- gaseous SiI3OCH3, 10 Pa in 100 Pa of N2: unimolecular rate theory on ωB97M(2)//PBE0-D3(BJ) (remark: the same calculation in ωB97M-V missed its lab check on main-group rates) log10 of an upper bound on the summed rates of all one-step unimolecular decomposition channels in s⁻¹ at 100 °C -24.4, log10 of an upper bound on the summed rates of all one-step unimolecular decomposition channels in s⁻¹ at 200 °C -15.6, log10 of an upper bound on the summed rates of all one-step unimolecular decomposition channels in s⁻¹ at 300 °C -9.9, log10 of an upper bound on the summed rates of all one-step unimolecular decomposition channels in s⁻¹ at 400 °C -5.9, temperature giving an upper bound of 0.01 s⁻¹ on the total first-order rate constant for one-step unimolecular decomposition 540 °C
- gaseous CH3N(CH3)CH2CHNCH3, 10 Pa in 100 Pa of N2: unimolecular rate theory on CCSD(T)//PBE0-D3(BJ) (remark: the same calculation in ωB97M-V missed its lab check on main-group rates; faster routes may be missing) log10 of an upper bound on the summed rates of all one-step unimolecular decomposition channels in s⁻¹ at 100 °C -19.6, log10 of an upper bound on the summed rates of all one-step unimolecular decomposition channels in s⁻¹ at 200 °C -11.2, log10 of an upper bound on the summed rates of all one-step unimolecular decomposition channels in s⁻¹ at 300 °C -5.8, log10 of an upper bound on the summed rates of all one-step unimolecular decomposition channels in s⁻¹ at 400 °C -1.9, temperature giving an upper bound of 0.01 s⁻¹ on the total first-order rate constant for one-step unimolecular decomposition 400 °C
- gaseous Mo(C6H6)(CO)3, 10 Pa in 100 Pa of N2: unimolecular rate theory on PBE0-D3(BJ) (remark: the same calculation in ωB97M-V missed its lab check on main-group rates) log10 of an upper bound on the summed rates of all one-step unimolecular decomposition channels in s⁻¹ at 100 °C -14.1, log10 of an upper bound on the summed rates of all one-step unimolecular decomposition channels in s⁻¹ at 200 °C -7.2, log10 of an upper bound on the summed rates of all one-step unimolecular decomposition channels in s⁻¹ at 300 °C -2.7, log10 of an upper bound on the summed rates of all one-step unimolecular decomposition channels in s⁻¹ at 400 °C 0.4, temperature giving an upper bound of 0.01 s⁻¹ on the total first-order rate constant for one-step unimolecular decomposition 320 °C
- gaseous SiH3N(C(CH3)(NCH(CH3)2))(CH(CH3)2), 10 Pa in 100 Pa N₂: unimolecular rate theory on PBE0-D3(BJ) (remark: the same calculation in ωB97M-V missed its lab check on main-group rates; faster routes may be missing) log10 of an upper bound on the summed rates of all one-step unimolecular decomposition channels in s⁻¹ at 100 °C -17.0, log10 of an upper bound on the summed rates of all one-step unimolecular decomposition channels in s⁻¹ at 200 °C -10.5, log10 of an upper bound on the summed rates of all one-step unimolecular decomposition channels in s⁻¹ at 300 °C -5.9, log10 of an upper bound on the summed rates of all one-step unimolecular decomposition channels in s⁻¹ at 400 °C -2.4, temperature giving an upper bound of 0.01 s⁻¹ on the total first-order rate constant for one-step unimolecular decomposition 410 °C
- gaseous IrCp(CO)2, 10 Pa in 100 Pa N₂: unimolecular rate theory on ωB97M(2)//PBE0-D3(BJ) (remark: the same calculation in ωB97M-V missed its lab check on main-group rates; the fastest channel needs a change of spin, so may be far slower; a ground state's spin is unsure) log10 of an upper bound on the summed rates of all one-step unimolecular decomposition channels in s⁻¹ at 100 °C -22.8, log10 of an upper bound on the summed rates of all one-step unimolecular decomposition channels in s⁻¹ at 200 °C -14.0, log10 of an upper bound on the summed rates of all one-step unimolecular decomposition channels in s⁻¹ at 300 °C -8.3, log10 of an upper bound on the summed rates of all one-step unimolecular decomposition channels in s⁻¹ at 400 °C -4.4, temperature giving an upper bound of 0.01 s⁻¹ on the total first-order rate constant for one-step unimolecular decomposition 480 °C
- gaseous Ti(CH3)2Cp2, 10 Pa in 100 Pa N₂: unimolecular rate theory on r2SCAN-D4//PBE0-D3(BJ) (remark: the same calculation in ωB97M-V missed its lab check on main-group rates) log10 of an upper bound on the summed rates of all one-step unimolecular decomposition channels in s⁻¹ at 100 °C -4.3, log10 of an upper bound on the summed rates of all one-step unimolecular decomposition channels in s⁻¹ at 200 °C 0.5, log10 of an upper bound on the summed rates of all one-step unimolecular decomposition channels in s⁻¹ at 300 °C 3.7, log10 of an upper bound on the summed rates of all one-step unimolecular decomposition channels in s⁻¹ at 400 °C 5.8, temperature giving an upper bound of 0.01 s⁻¹ on the total first-order rate constant for one-step unimolecular decomposition 145 °C
- gaseous ZrCl3, 10 Pa in 100 Pa N₂: unimolecular rate theory on CCSD(T)//PBE0-D3(BJ) (remark: the same calculation in ωB97M-V missed its lab check on main-group rates; a ground state's spin is unsure) log10 of an upper bound on the summed rates of all one-step unimolecular decomposition channels in s⁻¹ at 100 °C -56.3, log10 of an upper bound on the summed rates of all one-step unimolecular decomposition channels in s⁻¹ at 200 °C -41.6, log10 of an upper bound on the summed rates of all one-step unimolecular decomposition channels in s⁻¹ at 300 °C -32.1, log10 of an upper bound on the summed rates of all one-step unimolecular decomposition channels in s⁻¹ at 400 °C -25.5
- gaseous Ir(cod)Cp, 10 Pa in 100 Pa of N2, cod: 1,5-cyclooctadiene: unimolecular rate theory on r2SCAN-D4//PBE0-D3(BJ) (remark: the same calculation in ωB97M-V missed its lab check on main-group rates; faster routes may be missing) log10 of an upper bound on the summed rates of all one-step unimolecular decomposition channels in s⁻¹ at 100 °C -32.9, log10 of an upper bound on the summed rates of all one-step unimolecular decomposition channels in s⁻¹ at 200 °C -22.3, log10 of an upper bound on the summed rates of all one-step unimolecular decomposition channels in s⁻¹ at 300 °C -15.3, log10 of an upper bound on the summed rates of all one-step unimolecular decomposition channels in s⁻¹ at 400 °C -10.4, temperature giving an upper bound of 0.01 s⁻¹ on the total first-order rate constant for one-step unimolecular decomposition 685 °C
- gaseous Ru(acac)2(CO)2, 10 Pa in 100 Pa of N2, acac: acetylacetonate: unimolecular rate theory on CCSD(T)//PBE0-D3(BJ) (remark: the same calculation in ωB97M-V missed its lab check on main-group rates) log10 of an upper bound on the summed rates of all one-step unimolecular decomposition channels in s⁻¹ at 100 °C -5.3, log10 of an upper bound on the summed rates of all one-step unimolecular decomposition channels in s⁻¹ at 200 °C -0.4, log10 of an upper bound on the summed rates of all one-step unimolecular decomposition channels in s⁻¹ at 300 °C 2.8, log10 of an upper bound on the summed rates of all one-step unimolecular decomposition channels in s⁻¹ at 400 °C 5.1, temperature giving an upper bound of 0.01 s⁻¹ on the total first-order rate constant for one-step unimolecular decomposition 160 °C
- gaseous Ni(tmeda)Cl2, 10 Pa in 100 Pa of N2, tmeda: tetramethylethylenediamine: unimolecular rate theory on ωB97M-V//PBE0-D3(BJ) (remark: this method missed its lab check on main-group rates; unsure, as CCSD(T) disagrees) log10 of an upper bound on the summed rates of all one-step unimolecular decomposition channels in s⁻¹ at 100 °C -13.3, log10 of an upper bound on the summed rates of all one-step unimolecular decomposition channels in s⁻¹ at 200 °C -6.5, log10 of an upper bound on the summed rates of all one-step unimolecular decomposition channels in s⁻¹ at 300 °C -2.2, log10 of an upper bound on the summed rates of all one-step unimolecular decomposition channels in s⁻¹ at 400 °C 0.9, temperature giving an upper bound of 0.01 s⁻¹ on the total first-order rate constant for one-step unimolecular decomposition 305 °C
- gaseous CH3CHCHC(CH3)O, 10 Pa in 100 Pa N₂: unimolecular rate theory on ωB97M-V//PBE0-D3(BJ) (remark: this method missed its lab check on main-group rates; faster routes may be missing) log10 of an upper bound on the summed rates of all one-step unimolecular decomposition channels in s⁻¹ at 100 °C -30.1, log10 of an upper bound on the summed rates of all one-step unimolecular decomposition channels in s⁻¹ at 200 °C -19.7, log10 of an upper bound on the summed rates of all one-step unimolecular decomposition channels in s⁻¹ at 300 °C -12.9, log10 of an upper bound on the summed rates of all one-step unimolecular decomposition channels in s⁻¹ at 400 °C -8.1, temperature giving an upper bound of 0.01 s⁻¹ on the total first-order rate constant for one-step unimolecular decomposition 595 °C
- gaseous Ru(CH2CHCH2)2(cod), 10 Pa in 100 Pa of N2, cod: 1,5-cyclooctadiene: unimolecular rate theory on ωB97M(2)//PBE0-D3(BJ) (remark: the same calculation in ωB97M-V missed its lab check on main-group rates; faster routes may be missing) log10 of an upper bound on the summed rates of all one-step unimolecular decomposition channels in s⁻¹ at 100 °C -15.6, log10 of an upper bound on the summed rates of all one-step unimolecular decomposition channels in s⁻¹ at 200 °C -7.9, log10 of an upper bound on the summed rates of all one-step unimolecular decomposition channels in s⁻¹ at 300 °C -2.9, log10 of an upper bound on the summed rates of all one-step unimolecular decomposition channels in s⁻¹ at 400 °C 0.6, temperature giving an upper bound of 0.01 s⁻¹ on the total first-order rate constant for one-step unimolecular decomposition 325 °C